DFT results

* orthorhombic FeAu2In (Pmmm): DFT (LDA) net magnetic moment 0.00 μB/atom
* rhombohedral ScTi2NiO6 (R3): MS0 net magnetic moment 0.30 μB/atom
* tetragonal Mn4Fe2PtNi3 (P4mm): rMS-RPBEl net magnetic moment 1.50 μB/atom
* tetragonal NaCo4F13 (I-4): DFT (r2SCAN) net magnetic moment 0.00 μB/atom
* rhombohedral Ca2MnBr6 (R-3): hybrid DFT (HSE06) net magnetic moment 0.56 μB/atom
* tetragonal CoRu2Au (P4/mmm): r2SCAN-L (remark: doubtful) net magnetic moment 0.52 μB/atom
* monoclinic OsS2Br12 (C2/m): rMS-RPBEl net magnetic moment 0.13 μB/atom
* L12 Fe3Ga, under uniaxial strain of +2% in the [110] direction, other dimensions fixed: OFR2 net magnetic moment 1.76 μB/atom
* rhombohedral NiO (R-3m), +0.75% strain applied along the [1-100] axis: DFT (PBEsol) net magnetic moment 0.00 μB/atom
* rhombohedral ScNiO3 (R-3c): hybrid DFT (HSE06) net magnetic moment 0.20 μB/atom
* tetragonal FePt3 (I4/mmm), (001) plane strained biaxially by +1.5%: DFT (PBEsol) net magnetic moment 0.95 μB/atom; vs expt.: unstrained FePt3 (disordered fcc, Fm-3m): saturation moment per atom 1 μB (disordered by cold working, low temperature)
* monoclinic Gd2Sn2O7 (C2/m): hybrid DFT (HSE06) net magnetic moment 1.27 μB/atom